1. barium hydride chloride, (100) film, t ≈ 9 Å, outermost Ba atoms replaced with Ca: PBEsol geometric thickness (center to center of the outermost atoms) 6.292 Å, dNN between a substituted site and the rest of the film 2.188 Å
2. tungsten disulphide, As-for-S substitution in a sheet, doped with 7.14% arsenic: PBE geometric thickness (center to center of the outermost atoms) 3.364 Å, doped-site bond distance d_avg, averaged over the 3 nearest neighbours 2.578 Å, per-atom area change ΔA/A0 1.126 %
3. H2P2ZrO6 (P-3m1), sheet, 2 layers: PBE+D3(BJ) geometric thickness (center to center of the outermost atoms) 11.56 Å, mean interlayer distance 5.468 Å
4. Hf2S6Zr, neutral Hf vacancy in a sheet, supercell of 36 atoms: PBEsol (remark: doubtful: the cell's symmetry or starting geometry may have kept it from a lower structure) geometric thickness (center to center of the outermost atoms) 2.923 Å, mean outward NN displacement Δr around the defect -0.095 Å, largest displacement of a host atom 0.118 Å
5. thallous oxide, N-for-O substitution in a sheet, doped with 25% nitrogen: r2SCAN geometric thickness (center to center of the outermost atoms) 3.083 Å, doped-site bond distance d_avg, averaged over the 6 nearest neighbours 2.545 Å, per-atom area change ΔA/A0 2.036 %
6. Hf2S3Se3Zr, neutral Zr antisite on the Hf site (next to 5 S and 1 Se) in a sheet, supercell of 27 atoms: PBEsol geometric thickness (center to center of the outermost atoms) 3.201 Å, mean outward NN displacement Δr around the defect 0.021 Å, largest displacement of a host atom 0.026 Å
7. SSeZr, neutral S vacancy in a sheet, supercell of 36 atoms: r2SCAN geometric thickness (center to center of the outermost atoms) 3.253 Å, mean outward NN displacement Δr around the defect 0.419 Å, largest displacement of a host atom 0.422 Å
8. HSi (P-3m1), sheet, 4-layer: r²SCAN+D3(BJ) geometric thickness (center to center of the outermost atoms) 18.65 Å, mean interlayer distance 4.983 Å